{"compound": "TcCl2F2", "space_group": "I-42m", "method": "r2SCAN", "maximum altermagnetic splitting ΔE_max [eV]": 0.39, "E(lowest non-altermagnetic order) − E(lowest altermagnetic order) [meV per magnetic atom]": 7.1}
{"compound": "Ba2Ru2O7", "space_group": "C2", "method": "r2SCAN", "maximum altermagnetic splitting ΔE_max [eV]": 0.14, "avg. altermagnetic splitting ΔE_avg [eV]": 0.038, "E(lowest non-altermagnetic order) − E(lowest altermagnetic order) [meV per magnetic atom]": 3.6}
{"compound": "ordered CoI1.5Cl0.5", "space_group": "P2_1", "method": "r²SCAN+rVV10", "maximum altermagnetic splitting ΔE_max [eV]": 0.24, "avg. altermagnetic splitting ΔE_avg [eV]": 0.023, "E(lowest non-altermagnetic order) − E(lowest altermagnetic order) [meV per magnetic atom]": 8.7}
{"compound": "CuFeO(AsO4)", "space_group": "C2/c", "method": "r²SCAN+rVV10", "maximum altermagnetic splitting ΔE_max [eV]": 0.31, "avg. altermagnetic splitting ΔE_avg [eV]": 0.078, "E(lowest non-altermagnetic order) − E(lowest altermagnetic order) [meV per magnetic atom]": 13.6}
{"compound": "NaMnCl3", "space_group": "R3c", "method": "r²SCAN+U+rVV10", "maximum altermagnetic splitting ΔE_max [eV]": 0.11, "E(lowest non-altermagnetic order) − E(lowest altermagnetic order) [meV per magnetic atom]": 8.4}
{"compound": "Ni2O(CN2)", "space_group": "P-6m2", "method": "r²SCAN+rVV10", "maximum altermagnetic splitting ΔE_max [eV]": 0.27, "avg. altermagnetic splitting ΔE_avg [eV]": 0.039, "E(lowest non-altermagnetic order) − E(lowest altermagnetic order) [meV per magnetic atom]": 33.1}
{"compound": "Mn2NBr", "space_group": "I-42d", "method": "r2SCAN", "maximum altermagnetic splitting ΔE_max [eV]": 0.41, "avg. altermagnetic splitting ΔE_avg [eV]": 0.107, "E(lowest non-altermagnetic order) − E(lowest altermagnetic order) [meV per magnetic atom]": 3.7}
{"compound": "MnVBr4", "space_group": "P21/c", "method": "r²SCAN+U", "maximum altermagnetic splitting ΔE_max [eV]": 0.03, "avg. altermagnetic splitting ΔE_avg [eV]": 0.006, "E(lowest non-altermagnetic order) − E(lowest altermagnetic order) [meV per magnetic atom]": 1.0}
{"compound": "perovskite YRuO3", "method": "r2SCAN", "maximum altermagnetic splitting ΔE_max [eV]": 0.12, "avg. altermagnetic splitting ΔE_avg [eV]": 0.016, "E(lowest non-altermagnetic order) − E(lowest altermagnetic order) [meV per magnetic atom]": 3.0}
{"compound": "Mn2FeCl6", "space_group": "Pnnm", "method": "r²SCAN+U+rVV10", "maximum altermagnetic splitting ΔE_max [eV]": 0.45, "avg. altermagnetic splitting ΔE_avg [eV]": 0.094, "E(lowest non-altermagnetic order) − E(lowest altermagnetic order) [meV per magnetic atom]": 10.4}
{"compound": "LiVH3", "space_group": "R-3c", "method": "r2SCAN", "maximum altermagnetic splitting ΔE_max [eV]": 0.08, "E(lowest non-altermagnetic order) − E(lowest altermagnetic order) [meV per magnetic atom]": 95.0}